1. ligand redistribution WBr5(g) + BCl3(g) → WBr4Cl(g) + BBrCl2(g): ωB97M-V//ωB97X-D3(BJ) Eckart transmission coefficient for the highest-energy transition state at 100 °C 1, Eckart transmission coefficient for the highest-energy transition state at 200 °C 1, Eckart transmission coefficient for the highest-energy transition state at 300 °C 1, Eckart transmission coefficient for the highest-energy transition state at 400 °C 1
2. ligand redistribution WH2(O)F2(g) + BH3(g) → WH3(O)F(g) + BH2F(g): ωB97M-V//ωB97X-D3(BJ) Eckart transmission coefficient for the highest-energy transition state at 100 °C 1, Eckart transmission coefficient for the highest-energy transition state at 200 °C 1, Eckart transmission coefficient for the highest-energy transition state at 300 °C 1, Eckart transmission coefficient for the highest-energy transition state at 400 °C 1
3. ligand redistribution RuCl4(g) + Al(C2H5)3(g) → Ru(C2H5)Cl3(g) + Al(C2H5)2Cl(g): ωB97M-V//ωB97X-D3(BJ) (ωB97X-V for some structures) Eckart transmission coefficient for the highest-energy transition state at 100 °C 1, Eckart transmission coefficient for the highest-energy transition state at 200 °C 1, Eckart transmission coefficient for the highest-energy transition state at 300 °C 1, Eckart transmission coefficient for the highest-energy transition state at 400 °C 1
4. ligand redistribution AlH(CH3)2(g) + GeH4(g) → AlH2(CH3)(g) + GeH3CH3(g): ωB97M-V//ωB97X-D3(BJ) Eckart transmission coefficient for the highest-energy transition state at 100 °C 1.1, Eckart transmission coefficient for the highest-energy transition state at 200 °C 1.1, Eckart transmission coefficient for the highest-energy transition state at 300 °C 1, Eckart transmission coefficient for the highest-energy transition state at 400 °C 1
5. homogeneous gas-phase protolytic reaction between BCl2NH2 and NH3 producing BCl(NH2)2 and HCl: ωB97M-V//ωB97X-D3(BJ) Eckart transmission coefficient for the highest-energy transition state at 100 °C 1.1, Eckart transmission coefficient for the highest-energy transition state at 200 °C 1, Eckart transmission coefficient for the highest-energy transition state at 300 °C 1, Eckart transmission coefficient for the highest-energy transition state at 400 °C 1
6. ligand redistribution SnCl2(g) + Al(C2H5)3(g) → Sn(C2H5)Cl(g) + Al(C2H5)2Cl(g): ωB97M-V//ωB97X-D3(BJ) Eckart transmission coefficient for the highest-energy transition state at 100 °C 1, Eckart transmission coefficient for the highest-energy transition state at 200 °C 1, Eckart transmission coefficient for the highest-energy transition state at 300 °C 1, Eckart transmission coefficient for the highest-energy transition state at 400 °C 1
7. formation of PtH(CH3)2(PH2) from Pt(CH3)2 and PH3 by gas-phase oxidative addition: ωB97M-V//ωB97X-D3(BJ) tunneling factor κ from the Eckart model at 100 °C for the triplet pathway's highest transition state 1, tunneling factor κ from the Eckart model at 200 °C for the triplet pathway's highest transition state 1, tunneling factor κ from the Eckart model at 300 °C for the triplet pathway's highest transition state 1, tunneling factor κ from the Eckart model at 400 °C for the triplet pathway's highest transition state 1
8. the gas-phase oxidative addition RuCl4 + H2O → RuH(OH)Cl4: ωB97M-V//ωB97X-D3(BJ) (remark: spin-contaminated) tunneling factor κ from the Eckart model at 100 °C for the triplet pathway's highest transition state 1, tunneling factor κ from the Eckart model at 200 °C for the triplet pathway's highest transition state 1, tunneling factor κ from the Eckart model at 300 °C for the triplet pathway's highest transition state 1, tunneling factor κ from the Eckart model at 400 °C for the triplet pathway's highest transition state 0.99
9. gas-phase abstraction from AlCl3 by GeH3 to form AlCl2 and GeH3Cl: ωB97M-V//ωB97X-D3(BJ) Eckart transmission coefficient for the highest-energy transition state at 100 °C 1.1, Eckart transmission coefficient for the highest-energy transition state at 200 °C 1.1, Eckart transmission coefficient for the highest-energy transition state at 300 °C 1, Eckart transmission coefficient for the highest-energy transition state at 400 °C 1
10. the gas-phase protolysis Nb(CH3)3Cl2 + CH3OH → Nb(CH3O)(CH3)3Cl + HCl: ωB97M-V//ωB97X-D3(BJ) Eckart transmission coefficient for the highest-energy transition state at 100 °C 1.4, Eckart transmission coefficient for the highest-energy transition state at 200 °C 1.2, Eckart transmission coefficient for the highest-energy transition state at 300 °C 1.2, Eckart transmission coefficient for the highest-energy transition state at 400 °C 1.1
11. ligand redistribution WF6(g) + Ga(CH3)3(g) → W(CH3)F5(g) + Ga(CH3)2F(g): ωB97M-V//ωB97X-D3(BJ) (ωB97X-V for some structures) Eckart transmission coefficient for the highest-energy transition state at 100 °C 1, Eckart transmission coefficient for the highest-energy transition state at 200 °C 1, Eckart transmission coefficient for the highest-energy transition state at 300 °C 1, Eckart transmission coefficient for the highest-energy transition state at 400 °C 1
12. gas-phase ligand exchange PtH2(MeCp)(CH3) + BH3 → PtH3(MeCp) + BH2CH3: ωB97M-V//ωB97X-D3(BJ) Eckart transmission coefficient for the highest-energy transition state at 100 °C 1.1, Eckart transmission coefficient for the highest-energy transition state at 200 °C 1, Eckart transmission coefficient for the highest-energy transition state at 300 °C 1, Eckart transmission coefficient for the highest-energy transition state at 400 °C 1
13. gas-phase protolysis YCp3 + CH3OH → Y(CH3O)Cp2 + CpH: ωB97M-V//ωB97X-D3(BJ) Eckart transmission coefficient for the highest-energy transition state at 100 °C 1, Eckart transmission coefficient for the highest-energy transition state at 200 °C 1, Eckart transmission coefficient for the highest-energy transition state at 300 °C 1, Eckart transmission coefficient for the highest-energy transition state at 400 °C 1
14. the gas-phase protolysis WCl4F + HF → WCl3F2 + HCl: ωB97M-V//ωB97X-D3(BJ) Eckart transmission coefficient for the highest-energy transition state at 100 °C 1, Eckart transmission coefficient for the highest-energy transition state at 200 °C 1, Eckart transmission coefficient for the highest-energy transition state at 300 °C 1, Eckart transmission coefficient for the highest-energy transition state at 400 °C 1
15. reaction of MoBr4 with Si2Cl6 to form Mo(SiCl3)Br3 and SiBrCl3 in the gas phase: ωB97M-V//ωB97X-D3(BJ) Eckart transmission coefficient for the highest-energy transition state at 100 °C 1, Eckart transmission coefficient for the highest-energy transition state at 200 °C 1, Eckart transmission coefficient for the highest-energy transition state at 300 °C 1, Eckart transmission coefficient for the highest-energy transition state at 400 °C 1
16. formation of Ir(NH2)2Cl3 from IrCl3 and N2H4 by gas-phase oxidative addition: ωB97M-V//ωB97X-D3(BJ) tunneling factor κ from the Eckart model at 100 °C for the triplet pathway's highest transition state 1, tunneling factor κ from the Eckart model at 200 °C for the triplet pathway's highest transition state 1, tunneling factor κ from the Eckart model at 300 °C for the triplet pathway's highest transition state 1, tunneling factor κ from the Eckart model at 400 °C for the triplet pathway's highest transition state 1
17. gas-phase protolysis Ir(CH2CHCHCH2)Cp + HI → Ir(CH2CHCHCH2)I + CpH: ωB97M-V//ωB97X-D3(BJ) Eckart transmission coefficient for the highest-energy transition state at 100 °C 1, Eckart transmission coefficient for the highest-energy transition state at 200 °C 1, Eckart transmission coefficient for the highest-energy transition state at 300 °C 1, Eckart transmission coefficient for the highest-energy transition state at 400 °C 1
18. gas-phase metathesis of IrCl(CO)3 with SiH3N(CH3)2 to form Ir(N(CH3)2)(CO)3 and SiH3Cl: ωB97M-V//ωB97X-D3(BJ) Eckart transmission coefficient for the highest-energy transition state at 100 °C 1, Eckart transmission coefficient for the highest-energy transition state at 200 °C 1, Eckart transmission coefficient for the highest-energy transition state at 300 °C 1, Eckart transmission coefficient for the highest-energy transition state at 400 °C 1
19. homogeneous gas-phase protolytic reaction between WO2Cl2 and PH3 producing WO2(PH2)Cl and HCl: ωB97M-V//ωB97X-D3(BJ) Eckart transmission coefficient for the highest-energy transition state at 100 °C 1.4, Eckart transmission coefficient for the highest-energy transition state at 200 °C 1.2, Eckart transmission coefficient for the highest-energy transition state at 300 °C 1.2, Eckart transmission coefficient for the highest-energy transition state at 400 °C 1.1
20. formation of IrH(CH2CHCH2)I(CO)2 from Ir(CH2CHCH2)(CO)2 and HI by gas-phase oxidative addition: ωB97M-V//ωB97X-D3(BJ) Eckart transmission coefficient for the highest-energy transition state at 100 °C 1, Eckart transmission coefficient for the highest-energy transition state at 200 °C 1, Eckart transmission coefficient for the highest-energy transition state at 300 °C 1, Eckart transmission coefficient for the highest-energy transition state at 400 °C 1
21. gas-phase reaction Mo(N(CH3)2)4 + cyclo[NHSiH2NHSiH2] → Mo(NHSiH2NHSiH2N(CH3)2)(N(CH3)2)3, second reactant: a molecular model of a silazane ring of two Si; surface modeled: silicon nitride: ωB97M-V//ωB97X-D3(BJ) Eckart transmission coefficient for the highest-energy transition state at 100 °C 1, Eckart transmission coefficient for the highest-energy transition state at 200 °C 1, Eckart transmission coefficient for the highest-energy transition state at 300 °C 1, Eckart transmission coefficient for the highest-energy transition state at 400 °C 1
22. homogeneous gas-phase protolytic reaction between PtF6 and HCl producing PtClF5 and HF: ωB97M-V//ωB97X-D3(BJ) Eckart transmission coefficient for the highest-energy transition state at 100 °C 1, Eckart transmission coefficient for the highest-energy transition state at 200 °C 1, Eckart transmission coefficient for the highest-energy transition state at 300 °C 1, Eckart transmission coefficient for the highest-energy transition state at 400 °C 1
23. formation of Ir(CH2CHCH2)(C2H5)I(CO)2 from Ir(CH2CHCH2)(CO)2 and CH3CH2I by gas-phase oxidative addition: ωB97M-V//ωB97X-D3(BJ) Eckart transmission coefficient for the highest-energy transition state at 100 °C 1.2, Eckart transmission coefficient for the highest-energy transition state at 200 °C 1.1, Eckart transmission coefficient for the highest-energy transition state at 300 °C 1.1, Eckart transmission coefficient for the highest-energy transition state at 400 °C 1
24. the gas-phase oxidative addition Pt(CH3)2(CO) + CH3OH → PtH(CH3O)(CH3)2(CO): ωB97M-V//ωB97X-D3(BJ) Eckart transmission coefficient for the highest-energy transition state at 100 °C 1.6, Eckart transmission coefficient for the highest-energy transition state at 200 °C 1.3, Eckart transmission coefficient for the highest-energy transition state at 300 °C 1.2, Eckart transmission coefficient for the highest-energy transition state at 400 °C 1.1
25. gas-phase metathesis of IrCl3 with SiH3N(CH3)2 to form Ir(N(CH3)2)Cl2 and SiH3Cl: ωB97M-V//ωB97X-D3(BJ) tunneling factor κ from the Eckart model at 100 °C for the triplet pathway's highest transition state 1, tunneling factor κ from the Eckart model at 200 °C for the triplet pathway's highest transition state 1, tunneling factor κ from the Eckart model at 300 °C for the triplet pathway's highest transition state 1, tunneling factor κ from the Eckart model at 400 °C for the triplet pathway's highest transition state 1
26. the gas-phase ligand exchange SiHCl(CH3)2 + SiH4 → SiH2ClCH3 + SiH3CH3: ωB97M-V//ωB97X-D3(BJ) Eckart transmission coefficient for the highest-energy transition state at 100 °C 1.1, Eckart transmission coefficient for the highest-energy transition state at 200 °C 1, Eckart transmission coefficient for the highest-energy transition state at 300 °C 1, Eckart transmission coefficient for the highest-energy transition state at 400 °C 1
27. gas-phase abstraction ScCp2Cl + H → ScCp2 + HCl: ωB97M-V//ωB97X-D3(BJ) Eckart transmission coefficient for the highest-energy transition state at 100 °C 1, Eckart transmission coefficient for the highest-energy transition state at 200 °C 1, Eckart transmission coefficient for the highest-energy transition state at 300 °C 1, Eckart transmission coefficient for the highest-energy transition state at 400 °C 1
28. the gas-phase silylation Pt(CH3)2(cod) + Si2Cl6 → Pt(SiCl3)(CH3)(cod) + SiCl3CH3, cod: 1,5-cyclooctadiene: ωB97M-V//ωB97X-D3(BJ) Eckart transmission coefficient for the highest-energy transition state at 100 °C 1, Eckart transmission coefficient for the highest-energy transition state at 200 °C 1, Eckart transmission coefficient for the highest-energy transition state at 300 °C 1, Eckart transmission coefficient for the highest-energy transition state at 400 °C 1
29. the gas-phase reaction Hf(MeCp)2(CH3)2 + cyclo[OSiH2OSiH2] → Hf(OSiH2OSiH2(cyclo[C(CH3)CHCHCHCH]))(MeCp)(CH3)2, second reactant: a molecular model of a siloxane ring of two Si; surface modeled: silica: ωB97M-V//ωB97X-D3(BJ) Eckart transmission coefficient for the highest-energy transition state at 100 °C 1, Eckart transmission coefficient for the highest-energy transition state at 200 °C 1, Eckart transmission coefficient for the highest-energy transition state at 300 °C 1, Eckart transmission coefficient for the highest-energy transition state at 400 °C 1
30. the gas-phase abstraction VOCl3 + CH3 → VOCl2 + CH3Cl: ωB97M-V//ωB97X-D3(BJ) Eckart transmission coefficient for the highest-energy transition state at 100 °C 1.2, Eckart transmission coefficient for the highest-energy transition state at 200 °C 1.1, Eckart transmission coefficient for the highest-energy transition state at 300 °C 1.1, Eckart transmission coefficient for the highest-energy transition state at 400 °C 1.1
31. gas-phase abstraction Ru(Me-amd)2(CO)2 + CH3 → Ru(CH3NC(CH2)NCH3)(Me-amd)(CO)2 + CH4, Me-amd: N,N'-dimethylacetamidinate: ωB97M-V//ωB97X-D3(BJ) Eckart transmission coefficient for the highest-energy transition state at 100 °C 9.6, Eckart transmission coefficient for the highest-energy transition state at 200 °C 3.7, Eckart transmission coefficient for the highest-energy transition state at 300 °C 2.4, Eckart transmission coefficient for the highest-energy transition state at 400 °C 1.9
32. Ti(CH3CH(CH3)O)4 + HCOOH → Ti(CH3CH(CH3)O)3(HCOO) + CH3CH(CH3)OH (gas phase): ωB97M-V//ωB97X-D3(BJ) Eckart transmission coefficient for the highest-energy transition state at 100 °C 1, Eckart transmission coefficient for the highest-energy transition state at 200 °C 1, Eckart transmission coefficient for the highest-energy transition state at 300 °C 1, Eckart transmission coefficient for the highest-energy transition state at 400 °C 1